DFT results

ScRu2GeSi (I4mm, no. 107) by DFT (PBEsol) → formation energy -0.7 eV atom⁻¹
K2AlGaSe4 (P1, no. 1) by HSE12s (remark: doubtful: it includes the strain energy of another functional's geometry) → total energy minus that of the C2 configuration in which 100% of pairs are unlike -0.485 meV atom⁻¹
Sn3Si4Ge7 (R3m, no. 160), R3m-type order, 29% pairs of dissimilar atoms by AM05 → formation energy 0.1 eV atom⁻¹
HfSn2Se6 (R-3, no. 148), under biaxial strain of -1% in the (0001) plane by rev-vdW-DF2 → density of states within about 0.2 eV of the Fermi energy 0.171 states/eV per atom, strain energy 1.403 meV atom⁻¹, mean in-plane normal stress in the tension-positive convention -0.961 GPa